{"compound": "Nb2PdTa8", "space_group": "C2/m", "method": "DFT (r2SCAN)", "elastic stiffness C44 [GPa]": 63.1, "elastic stiffness C55 [GPa]": 58.0, "elastic stiffness C66 [GPa]": 61.0, "elastic stiffness C15 [GPa]": -0.3, "elastic stiffness C25 [GPa]": 3.0, "elastic stiffness C35 [GPa]": 0.4}
{"compound": "La2PdZn2", "space_group": "C2/m", "method": "DFT (r2SCAN)", "volume-normalised absorption cross-section of a small spherical particle in water over 400–700 nm [μm²/μm³]": 23, "volume-normalised absorption cross-section of a small spherical particle in water over 700–1350 nm [μm²/μm³]": 4.8}
{"compound": "HfMg3Rh4", "space_group": "R-3m", "method": "DFT (r2SCAN)", "Im ε_inter at ħω = 3 eV": 11, "Im ε_inter at ħω = 5 eV": 9.4}
{"compound": "MnMoO8Pa2", "space_group": "I-4m2", "method": "r2SCAN+U", "n-type DOS effective mass [m0]": 6.3, "effective density of states at the conduction band edge at room temperature [cm^-3]": 4e+20, "energy separation to the next conduction band of the same spin [eV]": 0.20, "energy offset to the CBM of the other spin channel [eV]": 0.06, "hole effective mass mp* [m0]": 1.4, "density of states effective mass of holes [m0]": 1.2}
{"compound": "Sc2MnGa3", "space_group": "Fmmm", "method": "DFT (r2SCAN)", "mean Bader effective charge QB of Sc [e]": 1.44, "mean Bader effective charge QB of Mn [e]": -0.21, "mean Bader effective charge QB of Ga [e]": -0.89}
{"compound": "Nb4Ta3Ti", "space_group": "P4/mmm", "method": "DFT (r2SCAN)", "μ_0M_s [T]": 0.10, "spin polarization at the Fermi level [%]": -4}
{"compound": "LiO5PV", "space_group": "P-1", "method": "r2SCAN+U", "hole effective mass at 11° from [101] [m0]": 6.7, "hole effective mass at 9° from [1−1−1] [m0]": 16}
{"compound": "CoMg14Ni", "space_group": "Amm2", "method": "DFT (r2SCAN)", "magnetic moment [μB per atom]": 0.10}
{"compound": "As3GaNa6", "space_group": "P-1", "method": "DFT (r2SCAN)", "formation energy [eV/atom]": -0.59}
{"compound": "NdRh3Si2", "space_group": "Imma", "method": "DFT (r2SCAN)", "main component Vzz of the EFG tensor at Si [×10²¹ V/m²]": -3.32, "η of the EFG at Si": 0.75}
{"compound": "IrLaRuSi2", "space_group": "I-4m2", "method": "DFT (r2SCAN)", "CIELAB lightness": 72, "a*": -3, "b*": 4, "C*ab": 5}
{"compound": "Tl3VSe2S2", "space_group": "Fmm2", "method": "r2SCAN+rVV10", "electron effective mass m* [m0]": 1.90}